Calculated properties

Calculations on the etch step (*O)SiF3 + HCl(g) → *OH + SiClF3(g) (HCl breaking the last Si-O back bond; once the site has reacted with 2 HF) on amorphous SiO2 with an OH coverage of 4.1 nm⁻² (site with one Si atom initially bonded to three F (1.56, 1.57, 1.57 Å) and one O (1.60 Å), 1.45 nm² surface cell) with transition-state theory on ωB97M-V//r2SCAN+rVV10 with a CCSD(T) cluster correction (remark: r2SCAN+rVV10 missed its lab check on barriers; one patch of a glass that a learned potential made; one site of one small amorphous model; the surface is metastable, as it has a lower form) yield a log10 of the rate of crossing the barrier in s⁻¹ (from the gas at 1 Torr, per free site, 25 °C) of -18.8, a log10 of the rate of crossing the barrier in s⁻¹ (from the gas at 1 Torr, per free site, 250 °C) of -9.9, a log10 of the rate of crossing the barrier in s⁻¹ (from the gas at 1 Torr, per free site, 600 °C) of -5.0, a log10 of the rate constant of crossing the barrier in s⁻¹ (from the adsorbed state, 25 °C) of -14.4, a log10 of the rate constant of crossing the barrier in s⁻¹ (from the adsorbed state, 250 °C) of -3.2 and a log10 of the rate constant of crossing the barrier in s⁻¹ (from the adsorbed state, 600 °C) of 2.6.